Simulation summary

formula; symmetry; case; method; remark; formation energy [eV]
Mg14GaSn; Amm2; neutral Mg vacancy (site 7 of 7), 32-atom cell, from the pure elements; r²SCAN; -; 0.67
CaNi2Ga2; I4/mmm; neutral Ca vacancy, 25-atom cell, from the pure elements; GGA-PBEsol; -; 3.54
ordered PbS0.4Se0.6; Immm; v_Se× center (site 1 of 2), 30-atom host supercell, chemical potentials taken from the elemental phases; HSE; doubtful: it includes the strain energy of another functional's geometry; 2.43
La2RhGe; Amm2; neutral B interstitial, 24-atom cell, from the pure elements; PET-MAD-S 1.6 (machine-learned potential); -; -0.11
La2SeSTe4; -; neutral La vacancy (next to 4 S, 1 Se and 4 Te) in a sheet, 32-atom cell, from the pure elements; PET-OMat-S (machine-learned potential); -; 5.93
HfTi5C3; C2/m; v_Hf× center, 36-atom host supercell, chemical potentials taken from the elemental phases; HSE; doubtful: it includes the strain energy of another functional's geometry; 5.22
PbSnS2; P-1; v_Sn× center, 32-atom host supercell, chemical potentials taken from the elemental phases; HSE; doubtful: it includes the strain energy of another functional's geometry; 0.53
Nb2Cr3Al; R-3m; neutral Al-on-Cr antisite, 24-atom cell, from the pure elements; HSE; doubtful: it includes the strain energy of another functional's geometry; -1.04
Ir2Al3; P-3m1; neutral Al-on-Ir antisite, 45-atom cell, Al-rich; SCAN+rVV10; doubtful: it includes the strain energy of another functional's geometry; -1.54
Ta2Nb6AsP7; Pm; Nb_i× center, 32-atom host supercell, chemical potentials taken from the elemental phases; LDA; doubtful: it includes the strain energy of another functional's geometry; 4.70
Ba4Ni; Fdd2; v_Ba× center (13-fold site), 30-atom cell, Ni-rich growth conditions; vdW-DF2; doubtful: it includes the strain energy of another functional's geometry; 0.93
Zn3Se2Te; P3m1; neutral O interstitial, 48-atom cell, from the pure elements; rev-vdW-DF2; doubtful: it includes the strain energy of another functional's geometry; -0.48
Sn2SiGe2; P1; neutral Si vacancy (next to 3 Ge and 1 Sn), 30-atom cell, from the pure elements; r²SCAN; doubtful: it includes the strain energy of another functional's geometry; 0.85
SrZn2Al6; P4/mmm; v_Zn× center, 36-atom host supercell, chemical potentials taken from the elemental phases; GGA-PBEsol; -; 0.81
Ba3MgTaNbO9; P3m1; Ba_i× center, 30-atom host supercell, chemical potentials taken from the elemental phases; GGA-PBEsol; -; 7.64
LaScNi2Ga2; P-3m1; Ga_Sc× center, 24-atom host supercell, chemical potentials taken from the elemental phases; MACE-MPA-0 (machine-learned potential); -; 1.03